DFT results

Calculations on the complex formed by a Li substitutional on Al and a S substitutional on N in AlN (aluminum nitride) (charge +1, spin 1, about Cs symmetry, nucleus: N with 4 Al at 1.87 to 1.90 Å, 2.91 Å from the atom with the most spin, mean of 2 alike) with HSE yield an isotropic ¹⁴N hyperfine coupling a of 1.06 MHz, an axial ¹⁴N hyperfine coupling b (A∥ = a + 2b) of 0.96 MHz, a quadrupole coupling eQVzz/h of ¹⁴N of 0.07 MHz, a net spin on the atom (in its Voronoi cell) of 0.032 electrons, a net s spin on the atom (in its PAW sphere) of 0.001 electrons and a net p spin on the atom (in its PAW sphere) of 0.024 electrons. With PBEsol on HSE06 geometries, we obtain for a Be substitutional on Ga in GaN (gallium nitride) (charge 0, spin 1/2, about C3v symmetry, nucleus: N with 1 Be at 1.71 Å and 3 Ga at 1.95 to 1.97 Å, 3.31 Å from the atom with the most spin, mean of 3 alike) an isotropic ¹⁴N hyperfine coupling a of 0.87 MHz, an axial ¹⁴N hyperfine coupling b (A∥ = a + 2b) of 1.39 MHz, a quadrupole coupling eQVzz/h of ¹⁴N of -0.96 MHz and a net spin on the atom (in its Voronoi cell) of 0.025 electrons.